Formula	Case	Functional	Maximum eigenvalue of the atom's 3×3 on-site Hessian block (all other atoms frozen) [eV/Å²]	on-site force constant along the intermediate principal axis (all other atoms fixed) [eV/Å²]	Smallest eigenvalue of the on-site force-constant matrix with all other atoms held fixed [eV/Å²]
Si-I	aluminum–oxygen complex (Al_Si–Oᵢ), charge -1, C1 but nearly Cs symmetry, atom: the defect's O, with 1 Si and 1 Al as neighbours	r2SCAN	60.0	3.01	0.77
4H-SiC	carbon–nitrogen complex (Cᵢ–Nᵢ), 4H polytype, charge -1, C1 symmetry, atom: the defect's C, with 2 C and 2 Si as neighbours	r2SCAN	55.9	28.2	14.0